* monoclinic Zn2Ba2ClF7 (P21/m, No. 11): r²SCAN calculated Eg 5.24 eV